First-principles data

Compound	Space group	Theory	Magnetic moment [μB/atom]
tetragonal CsCu₆P₂	I4/mmm	r2SCAN	0.00